[PBEsol ΔSCF on r2SCAN+rVV10 geometries] aminated monoclinic HfO2(001), with 3.8 bridging NH2 and 3.8 bridging OH per nm², surface Hf atom (bonded to 5 O and N, and to N of the adsorbate; 1.1 Å below the adsorbate-free surface's top heavy atom) beside intact adsorbed Hf(NMe2)4, coverage 0.95 per nm² (remark: its lab check passed, but had no case like this; the surface is metastable, as it has a lower form; its calibration, in a metal, may not carry over; at best metastable, as a reacted form is lower; less sure, as electrons probably drifted into a level that the hole pulls down; less sure for a transition metal in a compound): core-level Hf 4f7/2 binding energy (from the vacuum level of the adsorbate-free surface, calibrated to one measured line) = 20.30 eV